α-cristobalite SiO₂(101) with 4.9 Q3 silanols (single Si-OH) per nm², reaction Sn-O-H* + HfCl4 → Sn-O-HfCl3* + HCl (next cycle's ligand exchange; following O-H* + SnCl4 → O-SnCl3* + HCl and then O-SnCl3* + H2O → O-SnCl2(OH)* + HCl and then O-SnCl2(OH)* + H2O → O-SnCl(OH)2* + HCl and then O-SnCl(OH)2* + H2O → O-Sn(OH)3* + HCl; the grafted Sn is bonded to one O and one OH of the surface), 1.63 nm² surface cell
functional: r2SCAN+rVV10
remark: not checked against measurements
pre-reaction adsorption energy, negative when bound: -1.82 eV
reaction energy ΔE, separated reactants → separated products: -0.33 eV
energy of the separated products relative to the separated reactants, at the best site found: -0.61 eV
E(adsorbed products) − E(separated reactants), before desorption: -0.76 eV
product desorption energy: 0.42 eV

Si(111) with one F on each top Si atom, etch step (*Si)SiF3 + H(g) → *Si• + SiHF3(g) (H• breaking the last Si-Si back bond; once the site has reacted with 2 F2), 1.15 nm² surface cell
functional: HSE06-D3(BJ)//r2SCAN+rVV10
remark: not checked against measurements; an adsorbed atom starts beneath the surface
binding energy of the reactant on the surface before reaction (negative if bound): 0.00 eV
overall reaction energy, separated reactants to separated products: -2.09 eV
energy of the adsorbed products relative to the separated reactants, before desorption: -2.42 eV
E_des of the gaseous product: 0.33 eV

β-Si₃N₄(0001) surface with 6.0 NH₂/nm² and 6.0 NH/nm², reaction N-H* + AlEt3 → N-AlEt2* + C2H6 (first ligand exchange), 1.50 nm² surface cell
functional: ωB97M-V//r2SCAN+rVV10 with a CCSD(T) cluster correction
remark: not checked against measurements
pre-reaction adsorption energy, negative when bound: -1.67 eV
reaction energy ΔE, separated reactants → separated products: -1.43 eV
E(adsorbed products) − E(separated reactants), before desorption: -1.75 eV
product desorption energy: 0.32 eV

(2×1) oxygen-covered W(110) surface at half-monolayer coverage in threefold sites, reaction HfCl4 → HfCl3* + Cl* (dissociative adsorption), 1.13 nm² surface cell
functional: rev-vdW-DF2//r2SCAN+rVV10
remark: not checked against measurements
pre-reaction adsorption energy, negative when bound: -1.76 eV
reaction energy ΔE, separated reactants → product: -1.88 eV
energy change from the separated reactants to the product, at the best site located: -2.11 eV

2×1 reconstruction of the clean Si(001) surface, reaction BH3(g) → BH2* + H* (dissociative adsorption; BH2 goes to the Sb atom and H to the Si atom) at the two atoms of one dimer (bare Si and bare Sb), 2.36 nm² surface cell
functional: r2SCAN+rVV10
remark: not checked against measurements; the adsorbed state is at another site
pre-reaction adsorption energy, negative when bound: -2.23 eV

m-ZrO₂(1̄11), clean surface, ligand transfer O* + NbCl5 → O-NbCl4* + Cl*, which hands Cl to a top Zr atom (originally bonded to 6 O), 1.33 nm² surface cell
functional: RPBE//r2SCAN+rVV10
remark: not checked against measurements
binding energy of the reactant on the surface before reaction (negative if bound): -1.09 eV
ΔE_rxn (separated reactants → product): -1.12 eV

H-covered 4H-SiC(0001), reaction NH3(g) + H* → NH2* + H2(g) (exchange with a surface group; the two bonds swap partners) at a surface Si atom, 0.98 nm² surface cell
functional: RPBE//r2SCAN+rVV10
remark: not checked against measurements
pre-reaction adsorption energy, negative when bound: 0.04 eV
reaction energy ΔE, separated reactants → separated products: -0.13 eV
E(adsorbed products) − E(separated reactants), before desorption: -0.13 eV
product desorption energy: 0.00 eV

Si₀.₅Ge₀.₅(100)-(2×1):F (one F per dimer atom), etch step F2(g) → F (on a further Si) + F (on the site's own Si and its neighbour Ge), with the surface's Si-Ge parted (the first reaction of F2 near the Si-Si back bond of (*Ge)(*GeF)(*Si)SiF), at a site with one Si that starts bonded to F at 1.59, Si at 2.35, Ge at 2.39 and Ge at 2.47 Å, 1.22 nm² cell
functional: r2SCAN+rVV10
remark: not checked against measurements; one random arrangement of the alloy
initial-state adsorption energy E_ad (negative for binding): -0.26 eV
ΔE (separated reactants → product): -6.81 eV